Calculations on tetradymite-type Sb₂Te₂Se with HSE06 yield a complexity factor of the holes in HSE06 of 0.6, a hole mass in HSE06, in the lightest direction of 0.07 mₑ, a hole mass in HSE06, in the heaviest direction of 0.14 mₑ, a least vertical distance from the holes' band to the next, near its edge, in HSE06 of 1.31 eV, an assured complexity factor of the holes in HSE06 of 0.6 and an assured density-of-states mass of the holes in HSE06 of 0.06 mₑ. Calculations on tetragonal PbWO₄ with HSE06 yield a theoretical band gap of 4.31 eV. Measurements on it find a band gap of 3.9 eV (scheelite). With r2SCAN+rVV10, we obtain for BeSnSb₂ (I4̄2d) a bulk modulus of 54 GPa. With r²SCAN, we obtain for Bi(N₃)₃ (P1̄) a shear modulus of 12 GPa and a Young's modulus of 30 GPa. With GGA-PBEsol, we obtain for Sc4Sb3S (Cmmm) a formation energy of -1.19 eV per atom. With an optimally tuned hybrid with spin-orbit coupling, we obtain for YZnPO (R-3m) a theoretical band gap of 2.12 eV. With r²SCAN, we obtain for BaPdCd2 (Cmcm) a formation energy of -0.51 eV per atom. Calculations on Cs₂Mg₃SnP₄ (Cm) with r²SCAN yield a density of 3.44 g/cm³, an energy above competing phases of 22 meV/atom and a cohesive energy of 2.99 eV/atom. With r²SCAN, we obtain for Sr₂Zn₇ (203) (Cmcm) (remark: perhaps lowered by a distortion) a surface energy of 0.65 J/m². Calculations on YOsB₂ (210) (Pnma) with r²SCAN yield a work function of 3.88 eV. Calculations on hessite (Ag₂Te) with r2SCAN+rVV10 yield a density of 8.45 g/cm³, an energy above competing phases of -46 meV/atom, a cohesive energy of 3.03 eV/atom and a states at Fermi level of 0.01 per eV per atom. Measurements on it find a density of 8.4 g/cm³ (hessite, calculated from X-ray cell) and a cohesive energy of 2.82 eV per atom (heats of formation). Calculations on MgZn₇O₈ (Cm) with r²SCAN (remark: without LO-TO splitting) yield a highest zone-center phonon frequency of 554 cm⁻¹. With full matrix elements in PBEsol, on HSE06's bands, we obtain for chalcopyrite CdSiP₂ an electron mobility from full matrix elements of 520 cm²/(V s). With r2SCAN+DMFT at 600 K with a fixed double counting, we obtain for TaFeB₃ (Cmcm) (double counting: fixed, kelvin: 600, wavelength: 555) a paramagnet's gap in DMFT's optics of 0.0 eV, a reflectance at 555 nm by DMFT of 54 %, an absorption coefficient at 555 nm by DMFT of 72.8 per μm, a weight of the conductivity under 0.5 eV by DMFT, as a share of the bands' of 95 %, a solar absorptance of a metal's flat surface by DMFT of 42 % and a daylight transmittance of a metal's 10 nm film by DMFT of 20 %. With r²SCAN, we obtain for Ba₂SrTeO₆ (R3̄) a volume of 15.9 Å³ per atom. Calculations on MgMnTe₂ (P4̄m2) with r2SCANh yield a theoretical least direct gap of 3.29 eV, a density of 4.24 g/cm³ and an energy above competing phases of 2 meV/atom. With Boltzmann equation in the hybrid HSE06, we obtain for LuMoO₄ (C2/c) (remark: without scattering by spins) a ratio of the best direction's lattice thermal conductivity to the worst's at 300 K by the Boltzmann equation in HSE06 of 1.31, a lattice thermal conductivity in its worst direction at 300 K by the Boltzmann equation in HSE06 of 4.42 W/(m K), a mean lattice thermal conductivity at 300 K by the Boltzmann equation in HSE06 of 5.24 W/(m K) and a mean lattice thermal conductivity in HSE06 at 300 K in grains of 20 nm of 2.51 W/(m K). Calculations on PbGa₂O₄ (Ama2) with G0W0 with spin-orbit coupling yield a theoretical band gap of 5.36 eV. With r2SCAN+U+rVV10, we obtain for Ga2Mo3O12 (Pbcn) a static dielectric constant of 7.5. With r²SCAN, we obtain for La₂Al₇ (201̄) (C2/m) a surface energy of 0.93 J/m². Calculations on DyTaN₂ (Pnma) with r2SCAN, at 300 K with vibrations yield a volume at 300 K with vibrations by r2SCAN of 12.59 Å³ per atom. Calculations on CaAcPt₄ (F4̄3m) with r²SCAN yield a theoretical band gap of 0.00 eV. Calculations on CoAs₂ (P2₁/c) with r2SCAN+rVV10 yield a net magnetic moment of 0.00 μB per atom. With r²SCAN, we obtain for Tl₂Cr₃Te₆ (C2/m) a density of 6.64 g/cm³, an energy above competing phases of -1 meV/atom, a cohesive energy of 3.00 eV/atom and a states at Fermi level of 0.28 per eV per atom.